DFT results

At the transition-state theory on rev-vdW-DF2//r²SCAN+rVV10 level, the reaction O-[C3H9Si]* + Hf(MeCp)2Me(OMe) → O-Hf(MeCp)2(OMe)* + [C3H9Si]Me (Hf(MeCp)2Me(OMe) = methoxo(methyl)bis(methylcyclopentadienyl)hafnium) at a full inhibitor layer of (dimethylamino)trimethylsilane (bound by SiMe3(NMe2) + H* → SiC3H9* + C2H7N; 2.5 per nm²) on OH-terminated amorphous HfO2 (6.7 OH nm⁻²) (supercell area 1.19 nm², p_gas = 10 Pa) (remark: not checked against measurements; a higher saddle may lie on the way; a spectator ligand has slipped on or left its metal; an unconfirmed saddle; one patch of a glass that a learned potential made; with estimated vibrations) shows a log10 of the net rate per site in s⁻¹, ignoring competing reactions (150 °C) of -40.1, a log10 of the net rate per site in s⁻¹, ignoring competing reactions (250 °C) of -33.2 and a log10 of the net rate per site in s⁻¹, ignoring competing reactions (350 °C) of -28.5.
According to transition-state theory on ωB97M-V//r²SCAN+rVV10, the reaction C5H13O2Si* + H* → C3H8 + C2H6O2Si* at a full inhibitor layer of trimethoxy(propyl)silane (bound by Si(nPr)(OMe)3 + H* → SiC5H13O2* + CH4O; 2.8 per nm²) on OH-terminated amorphous SiO2 (4.1 OH nm⁻²) (surface cell area 1.45 nm²) (remark: r2SCAN+rVV10 missed its lab check on layers' densities and losses; a higher saddle may lie on the way; one patch of a glass that a learned potential made; the loss may only thin the layer; the slab has a lower form) has a log10 of the net rate per site in s⁻¹, ignoring competing reactions (150 °C) of -19.4, a log10 of the net rate per site in s⁻¹, ignoring competing reactions (250 °C) of -13.3, a log10 of the net rate per site in s⁻¹, ignoring competing reactions (350 °C) of -9.1 and a log10 of the net rate per site in s⁻¹, ignoring competing reactions (450 °C) of -6.1.
According to transition-state theory on r²SCAN+rVV10, the reaction N-H* + Hf(NEtMe)4 → N-Hf(NEtMe)3* + HNEtMe (Hf(NEtMe)4 = tetrakis(ethylmethylamido)hafnium) at a full inhibitor layer of acetylacetone (enol) (bound by Hacac + NH2* → C5H7O2* + NH3; 3.4 per nm²) on amorphous Si3N4 with surface densities of 4.3 NH2 and 4.3 NH per nm² (supercell area 1.16 nm², p_gas = 10 Pa) (remark: not checked against measurements; from a constrained structure, not a true saddle; its edge-sharing tetrahedra may be unusually reactive; one patch of a glass that a learned potential made; the final products' energy is unknown; the slab has a lower form; with estimated vibrations) has a log10 of the net rate per site in s⁻¹, ignoring competing reactions (150 °C) of -85.3, a log10 of the net rate per site in s⁻¹, ignoring competing reactions (250 °C) of -70.0 and a log10 of the net rate per site in s⁻¹, ignoring competing reactions (350 °C) of -59.6.
At the transition-state theory on optB88-vdW//r²SCAN+rVV10 level, the reaction Ru(tmm)(CO)3 → C7H5O3Ru* + H* (by C-H scission; Ru(tmm)(CO)3 = tricarbonyl(trimethylenemethane)ruthenium) at a full inhibitor layer of pivalic acid (bound by tBuCOOH → C5H9O2* + ½ H2; 3.8 per nm²), less one molecule per cell, on bare Ru(0001) (1.57 nm² cell, gas at 10 Pa) (remark: not checked against measurements; assumes that the H is carried off; from a constrained structure, not a true saddle; the inhibitors move aside, over an unknown barrier; the top may be a constrained point on the way into the layer; with estimated vibrations) shows a log10 of the net rate per site in s⁻¹, ignoring competing reactions (150 °C) of -1.4, a log10 of the net rate per site in s⁻¹, ignoring competing reactions (250 °C) of -1.5 and a log10 of the net rate per site in s⁻¹, ignoring competing reactions (350 °C) of -1.5.